Q: What does r2SCAN with semicore states give for a Ga atom (bonded to 5 O at 1.86 to 2.27 Å) in InGaZnO$_{4}$ (amorphous) (melt-quench model no. 8, without defects) (remark: such values missed their lab check; a learned potential made the glass)?
A: The quadrupole coupling C_Q of ⁷¹Ga is -21.2 MHz.

Q: What does r2SCAN give for a Ga atom (bonded to 6 O; 2.55 Å from the defect) at an O vacancy holding two H (charge +2; as one H on metal and a hydroxyl; the missing O was bonded to 1 In and 2 Ga; nearest metals Ga at 1.6 Å, Ga at 2.0 Å, In at 2.6 Å, Ga at 3.2 Å and Ga at 3.3 Å) in amorphous oxide with a metal composition of In:Ga:Zn = 1:4:1 (remark: such values missed their lab check; a learned potential made the glass)?
A: The quadrupole coupling C_Q of ⁷¹Ga is 22.8 MHz and the field-gradient asymmetry η is 0.43.

Q: What does HSE06 on r2SCAN geometries give for a Ga atom (bonded to 5 O at 1.86 to 2.11 Å) in amorphous oxide with a metal composition of In:Ga:Zn = 1:3:2 (melt-quench model no. 3, without defects) (remark: such values missed their lab check; a learned potential made the glass; the sign means little, as η is near 1)?
A: The quadrupole coupling C_Q of ⁷¹Ga is -11.6 MHz.

Q: What does LAK on r2SCAN geometries give for a Ga atom (neighbours O at 1.81, 1.84 and 1.87 Å; H at 1.58 Å; nearest metal Zn at 2.93 Å; 1.58 Å from the defect) at interstitial H (charge -1; as H on metal; nearest metals Ga at 1.6 Å, Ga at 2.0 Å, Zn at 2.6 Å, Zn at 3.1 Å and In at 3.3 Å) in amorphous oxide with a metal composition of In:Ga:Zn = 2:1:3 (remark: such values missed their lab check; a learned potential made the glass; usually not the lowest form at this charge)?
A: The quadrupole coupling C_Q of ⁷¹Ga is 8.5 MHz and the field-gradient asymmetry η is 0.55.

Q: What does HSE06 on r2SCAN geometries give for a Ga atom (bonded to 4 O; 3.52 Å from the defect) at interstitial H (charge -1; as a hydroxyl; nearest metals Ga at 2.3 Å, In at 2.6 Å, Ga at 2.7 Å, In at 3.0 Å and Ga at 3.5 Å) in amorphous ternary oxide containing indium and gallium in a mole ratio of 2 to 1 (remark: such values missed their lab check; a learned potential made the glass; it may ionize in a larger cell; metals trap two of the electrons, and in HSE06 such forms are almost never as stable as charge +1; includes a lasting rearrangement of the glass)?
A: The quadrupole coupling C_Q of ⁷¹Ga is 33.2 MHz.

Q: What does HSE06 on r2SCAN geometries give for a Ga atom (bonded to 5 O; 2.60 Å from the defect) at interstitial H (charge -1; as a hydroxyl; nearest metals In at 2.6 Å, Ga at 2.6 Å, In at 2.6 Å, Ga at 2.9 Å and Ga at 3.3 Å) in amorphous oxide with a metal composition of In:Ga:Zn = 1:2:1 (remark: such values missed their lab check; a learned potential made the glass; metals trap two of the electrons, and in HSE06 such forms are almost never as stable as charge +1; includes a lasting rearrangement of the glass)?
A: The quadrupole coupling C_Q of ⁷¹Ga is -12.4 MHz.

Task: estimate the HSE06 on r2SCAN geometries result for a Ga atom (bonded to 4 O; 2.86 Å from the defect) at an O vacancy (charge +2; the missing O was bonded to 1 In, 2 Ga and 1 Zn; nearest metals Zn at 2.3 Å, In at 2.6 Å, Ga at 2.8 Å, Ga at 2.9 Å and Ga at 3.1 Å) in amorphous oxide with a metal composition of In:Ga:Zn = 1:3:6 (remark: such values missed their lab check; a learned potential made the glass).
Answer: quadrupole coupling C_Q of ⁷¹Ga -20.9 MHz

Q: What does HSE06 on r2SCAN geometries give for a Ga atom (neighbours O at 1.89, 1.95, 1.96 and 2.00 Å; H at 1.69 Å; nearest metal In at 2.96 Å; 1.69 Å from the defect) at an O vacancy holding two H (charge 0; as two H on metals; the missing O was bonded to 2 In, 1 Ga and 1 Zn; nearest metals Zn at 1.9 Å, In at 2.2 Å, Ga at 2.3 Å, In at 2.6 Å and Zn at 3.1 Å) in amorphous oxide with a metal composition of In:Ga:Zn = 2:1:2 (remark: such values missed their lab check; a learned potential made the glass; includes a lasting rearrangement of the glass)?
A: The quadrupole coupling C_Q of ⁷¹Ga is 21.2 MHz and the field-gradient asymmetry η is 0.14.

Task: estimate the LAK on r2SCAN geometries result for a Ga atom (bonded to 4 O; 3.13 Å from the defect) at an O vacancy (charge 0; the missing O was bonded to 3 Ga; nearest metals Ga at 1.1 Å, Ga at 1.7 Å, Ga at 2.6 Å, Ga at 3.1 Å and Ga at 3.5 Å) in Ga$_{2}$O$_{3}$ (amorphous) (remark: such values missed their lab check; a learned potential made the glass).
Answer: quadrupole coupling C_Q of ⁷¹Ga -12.8 MHz

Q: What does LAK on r2SCAN geometries give for a Ga atom (bonded to 4 O; 3.39 Å from the defect) at an O vacancy (charge 0; the missing O was bonded to 2 In and 1 Zn; nearest metals In at 1.6 Å, In at 2.3 Å, Ga at 2.8 Å, Zn at 2.9 Å and Ga at 3.4 Å) in amorphous oxide with a metal composition of In:Ga:Zn = 3:2:1 (remark: such values missed their lab check; a learned potential made the glass)?
A: The quadrupole coupling C_Q of ⁷¹Ga is 8.9 MHz.

Q: What does r2SCAN give for a Ga atom (bonded to 5 O; 2.78 Å from the defect) at interstitial H (charge +1; as a hydroxyl; nearest metals Ga at 2.4 Å, Ga at 2.4 Å, Ga at 2.7 Å, Ga at 2.8 Å and Ga at 3.0 Å) in amorphous ternary oxide containing indium and gallium in a mole ratio of 1 to 2 (remark: such values missed their lab check; a learned potential made the glass; includes a lasting rearrangement of the glass)?
A: The quadrupole coupling C_Q of ⁷¹Ga is 22.2 MHz and the field-gradient asymmetry η is 0.24.

Task: estimate the r2SCAN result for a Ga atom (bonded to 4 O; 2.46 Å from the defect) at interstitial H (charge -1; as H on metal; nearest metals Zn at 1.7 Å, Zn at 1.8 Å, Ga at 2.5 Å, Zn at 3.1 Å and Ga at 3.3 Å) in amorphous Ga-Zn oxide (Ga:Zn = 1:1) (remark: such values missed their lab check; a learned potential made the glass; usually not the lowest form at this charge).
Answer: quadrupole coupling C_Q of ⁷¹Ga 11.4 MHz and field-gradient asymmetry η 0.83